DFT results

crystal  case  theory  remark  result
GaAs/Ge(001) heterojunction with Na incorporated interstitially at the interface  0.78×10¹⁴ atoms/cm²  r2SCAN  -  energy change on moving the impurity from bulk germanium to the interface -0.06 eV; interfacial segregation energy relative to bulk GaAs -0.16 eV
Zn incorporated on Ge or Si sites at the boundary between the Si₀.₅Ge₀.₅ layer and the underlying Si(111)  0.65×10¹⁴ atoms/cm²  r2SCAN  the alloy is an ordered stand-in  energy change on moving the impurity from bulk silicon to the interface -0.48 eV; interfacial segregation energy relative to bulk Si₀.₅Ge₀.₅ 0.08 eV
TiN(001)/In₀.₅Ga₀.₅As(001) interface with C substituted for As  0.72×10¹⁴ atoms/cm²  r2SCAN  the reference site may not be converged; an idealized interface; this method failed its lab check on Si and Ge  interfacial segregation energy relative to bulk In₀.₅Ga₀.₅As -0.62 eV
O interstitial at the Y₃Si₅(0001)/Si(111) interface  1.3×10¹⁴ atoms/cm²  HSE06  another sort of site lies lower; an idealized interface; the same calculation in r2SCAN failed its lab check  energy change on moving the impurity from bulk silicon to the interface -1.41 eV; interfacial segregation energy relative to bulk Y₃Si₅ -0.99 eV; ΔE for impurity transfer (bulk Si → bulk Y₃Si₅) -0.42 eV; change in n-type Schottky barrier height (doped − undoped) 0.13 eV
O interstitial at the C49-TiSi₂(010)/Si(001) interface  1.69×10¹⁴ atoms/cm²  r2SCAN  another sort of site lies lower; the contact is strongly strained; an idealized interface; this method failed its lab check  energy change on moving the impurity from bulk silicon to the interface -0.92 eV; segregation energy referenced to the C49-TiSi₂ interior (negative favours the interface) -3.28 eV; transfer energy of the impurity from bulk Si to bulk C49-TiSi₂ 2.36 eV
Si substituting for Ga at the Au(001)/β-Ga₂O₃(100) interface  2.83×10¹⁴ atoms/cm²  r2SCAN  a lone dopant may differ; an idealized interface; this method failed its lab check on Si and Ge  segregation energy relative to bulk β-Ga₂O₃ -0.72 eV
interfacial Pt_Ti in the C49-TiSi₂(131)/Si(111) contact  1.3×10¹⁴ atoms/cm²  r2SCAN  another sort of site lies lower; an idealized interface; this method failed its lab check  segregation energy referenced to the C49-TiSi₂ interior (negative favours the interface) -2.33 eV; change in n-type Schottky barrier height (doped − undoped) -0.15 eV
Be incorporated on Ge or Si sites at the boundary between the Si₀.₅Ge₀.₅ layer and the underlying Si(111)  0.65×10¹⁴ atoms/cm²  r2SCAN  the alloy is an ordered stand-in  energy change on moving the impurity from bulk silicon to the interface -0.63 eV; interfacial segregation energy relative to bulk Si₀.₅Ge₀.₅ 0.11 eV
Li as an interstitial at the interface of SiO2 on Si(001), graded model  1.69×10¹⁴ per cm²  HSE06  a lone dopant may differ; an idealized interface; this method failed its lab check  energy change on moving the impurity from bulk silicon to the interface -1.04 eV
interfacial arsenic impurity on silicon lattice sites, NiSi(101) on Si(111)  0.97×10¹⁴ atoms/cm²  r2SCAN  an idealized interface; this method failed its lab check  energy change on moving the impurity from bulk silicon to the interface -1.06 eV; interfacial segregation energy relative to bulk NiSi -1.31 eV; change in n-type Schottky barrier height (doped − undoped) 0.02 eV
Se_As or Se_P at the In₀.₅Al₀.₅As/InP(001) interface  1.43×10¹⁴ atoms/cm²  r2SCAN  -  interfacial segregation energy relative to bulk InP 0.00 eV; interfacial segregation energy relative to bulk In₀.₅Al₀.₅As -0.11 eV; partitioning energy (bulk In₀.₅Al₀.₅As minus bulk InP) 0.12 eV
Sn_Al or Sn_Ga at the AlAs/GaAs(001) interface  1.56×10¹⁴ atoms/cm²  HSE06  -  interfacial segregation energy relative to bulk GaAs -0.05 eV; interfacial segregation energy relative to bulk AlAs 0.03 eV; partitioning energy (bulk AlAs minus bulk GaAs) -0.08 eV
Al substituting for Si at the NiSi(001)/Si(001) interface  0.56×10¹⁴ atoms/cm²  r2SCAN  the contact is strongly strained; an idealized interface; this method failed its lab check  energy change on moving the impurity from bulk silicon to the interface -1.49 eV; interfacial segregation energy relative to bulk NiSi -0.11 eV
Ge on (001) Si with Mg substitution for either Ge or Si at the interface  1.69×10¹⁴ atoms/cm²  HSE06  -  energy change on moving the impurity from bulk silicon to the interface -0.99 eV; energy change on moving the impurity from bulk germanium to the interface 0.07 eV; E(impurity in Ge) − E(impurity in Si) -1.07 eV
Co dopant on the interfacial Pt site of the PtSi(110)/Si(111) contact  0.65×10¹⁴ atoms/cm²  r2SCAN  an idealized interface; this method failed its lab check  interfacial segregation energy relative to bulk PtSi 0.33 eV; change in n-type Schottky barrier height (doped − undoped) 0.03 eV
Sc_Ga or Sc_In at the In₀.₂₅Ga₀.₇₅As/GaAs(001) interface  1.56×10¹⁴ atoms/cm²  HSE06  -  interfacial segregation energy relative to bulk GaAs -0.26 eV; interfacial segregation energy relative to bulk In₀.₂₅Ga₀.₇₅As 0.05 eV; partitioning energy (bulk In₀.₂₅Ga₀.₇₅As minus bulk GaAs) -0.31 eV; change in the band discontinuities ΔEv and ΔEc (In₀.₂₅Ga₀.₇₅As minus GaAs) 0.01 eV
Be incorporated on Ge or Si sites at the boundary between the Si₀.₇₅Ge₀.₂₅ layer and the underlying Si(110)  0.6×10¹⁴ atoms/cm²  r2SCAN  the alloy is an ordered stand-in  energy change on moving the impurity from bulk silicon to the interface -0.29 eV; interfacial segregation energy relative to bulk Si₀.₇₅Ge₀.₂₅ 0.04 eV
interfacial selenium impurity on silicon lattice sites, MoSi₂(001) on Si(110)  0.8×10¹⁴ atoms/cm²  r2SCAN  the contact is strongly strained; the reference site may not be converged; an idealized interface; this method failed its lab check  energy change on moving the impurity from bulk silicon to the interface -1.45 eV; interfacial segregation energy relative to bulk MoSi₂ -1.58 eV
In in place of Si at the interface of ZrSi(001) on Si(111)  1.95×10¹⁴ per cm²  HSE06  the contact is strongly strained; an idealized interface; the same calculation in r2SCAN failed its lab check  energy change on moving the impurity from bulk silicon to the interface -1.08 eV; interfacial segregation energy relative to bulk ZrSi -1.54 eV; ΔE for impurity transfer (bulk Si → bulk ZrSi) 0.46 eV
Ga in place of In at the interface of TiN(001) on InP(001)  1.43×10¹⁴ per cm²  HSE06  an idealized interface; the same calculation in r2SCAN failed its lab check on Si and Ge  interfacial segregation energy relative to bulk InP -0.20 eV
Ga in place of Si at the interface of C49-TiSi2(010) on Si(001)  0.84×10¹⁴ per cm²  r2SCAN  a nearly equal site gives another shift; the contact is strongly strained; an idealized interface; this method failed its lab check  energy change on moving the impurity from bulk silicon to the interface -0.90 eV; segregation energy referenced to the C49-TiSi₂ interior (negative favours the interface) -0.33 eV
Te_As or Te_P at the In₀.₅Ga₀.₅As/InP(001) interface  0.72×10¹⁴ atoms/cm²  r2SCAN  -  interfacial segregation energy relative to bulk InP -0.06 eV; interfacial segregation energy relative to bulk In₀.₅Ga₀.₅As 0.08 eV
Co dopant on the interfacial Ni site of the NiSi(101)/Si(111) contact  1.95×10¹⁴ atoms/cm²  r2SCAN  an idealized interface; this method failed its lab check  interfacial segregation energy relative to bulk NiSi -0.15 eV; change in n-type Schottky barrier height (doped − undoped) 0.03 eV
fluorine on an interstitial interface site of a NiSi₀.₅Ge₀.₅(101̄) film on Si₀.₅Ge₀.₅(111)  0.94×10¹⁴ atoms/cm²  r2SCAN  another sort of site lies lower; an idealized interface; this method failed its lab check  interfacial segregation energy relative to bulk Si₀.₅Ge₀.₅ -1.41 eV; interfacial segregation energy relative to bulk NiSi₀.₅Ge₀.₅ -2.72 eV
In in place of Si at the interface of Ti5Si3(10-11) on Si(001)  1.69×10¹⁴ per cm²  HSE06  another sort of site lies lower; the contact is strongly strained; an idealized interface; the same calculation in r2SCAN failed its lab check  energy change on moving the impurity from bulk silicon to the interface -1.54 eV; interfacial segregation energy relative to bulk Ti₅Si₃ -2.56 eV; ΔE for impurity transfer (bulk Si → bulk Ti₅Si₃) 1.02 eV
Sb in place of As at the interface of Pd(001) on GaAs(001)  1.56×10¹⁴ per cm²  r2SCAN  an idealized interface; this method failed its lab check on Si and Ge  interfacial segregation energy relative to bulk GaAs -0.25 eV; change in n-type Schottky barrier height (doped − undoped) 0.03 eV
SiO₂/Si(111):F_i, abrupt interface  1.95×10¹⁴ atoms/cm²  r2SCAN  another sort of site lies lower; an idealized interface; this method failed its lab check  energy change on moving the impurity from bulk silicon to the interface -1.33 eV
interfacial phosphorus impurity on silicon lattice sites, HfSi₂(010) on Si(001)  1.69×10¹⁴ atoms/cm²  HSE06  the contact is strongly strained; an idealized interface; the same calculation in r2SCAN failed its lab check  energy change on moving the impurity from bulk silicon to the interface -0.86 eV; interfacial segregation energy relative to bulk HfSi₂ -0.20 eV; ΔE for impurity transfer (bulk Si → bulk HfSi₂) -0.66 eV
As substituting for Ge at the NiGe(001)/Ge(001) interface  1.03×10¹⁴ atoms/cm²  HSE06  the contact is strongly strained; the reference site may not be converged; an idealized interface; the same calculation in r2SCAN failed its lab check  energy change on moving the impurity from bulk germanium to the interface -1.05 eV; interfacial segregation energy relative to bulk NiGe -0.60 eV; ΔE for impurity transfer (bulk Ge → bulk NiGe) -0.45 eV
Y dopant on the interfacial Mo site of the MoSi₂(110)/Si(001) contact  0.56×10¹⁴ atoms/cm²  r2SCAN  another sort of site lies lower; an idealized interface; this method failed its lab check  interfacial segregation energy relative to bulk MoSi₂ -2.60 eV; change in n-type Schottky barrier height (doped − undoped) -0.11 eV
B substituting for Si at the CoSi₂(110)/Si(110) interface  1.59×10¹⁴ atoms/cm²  HSE06  another sort of site lies lower; the contact is strongly strained; the reference site may not be converged; an idealized interface; the same calculation in r2SCAN failed its lab check  energy change on moving the impurity from bulk silicon to the interface -0.74 eV; interfacial segregation energy relative to bulk CoSi₂ -1.43 eV; ΔE for impurity transfer (bulk Si → bulk CoSi₂) 0.69 eV
Ge in place of Al or In at the interface of In0.5Al0.5As on InP(001)  1.43×10¹⁴ per cm²  r2SCAN  -  interfacial segregation energy relative to bulk InP -0.10 eV; interfacial segregation energy relative to bulk In₀.₅Al₀.₅As 0.00 eV; partitioning energy (bulk In₀.₅Al₀.₅As minus bulk InP) -0.10 eV